DFT results

DFT (r2SCAN) run on Si: silicon with 1 As and 2 Ga added, and 1 Si removed, structure aebfbc finished: energy relative to the starting structure = -0.34 eV
PBEsol run on HfO2: polar orthorhombic HfO2 with 1 N, 1 Zr and 1 H added, and 1 Hf and 1 O removed, structure 844740 finished: energy relative to the starting structure = 0.29 eV